Simulation summary

| crystal | case | method | remark | result |
|---|---|---|---|---|
| reaction Ni(PF3)* → Ni* + PF3* on Ni-terminated δ-Ni2Si(100) (axes b < a < c) precovered with 8.6 SiCl per nm² | in-plane cell area 1.05 nm² | rev-vdW-DF2 | the layer has a lower arrangement that the search missed; the layer rearranges into a higher form than its reference, and a lower one may exist | length of the breaking Ni-P bond in the transition state 3.01 Å; transition-state imaginary-mode wavenumber with immobile slab atoms, sign dropped 52 1/cm; net atomic Bader charges summed over the adsorbate in the transition state -0.02 e; zero-point energy contribution to the forward activation barrier -0.03 eV |
| amorphous In-Ga-Zn-O (In:Ga:Zn = 1:3:2) | O atom (bonded to 1 In, 1 Ga and 1 Zn; to 1 In, 2 Ga and 1 Zn without the defect; 3.93 Å from the defect) at interstitial H (charge +1; as a hydroxyl; nearest metals Ga at 2.4 Å, Zn at 2.6 Å, Ga at 2.7 Å, Ga at 2.9 Å and Zn at 3.0 Å) | HSE06 on r2SCAN geometries | such values missed their lab check; a learned potential made the glass | oxygen-17 quadrupolar coupling C_Q 3.11 MHz |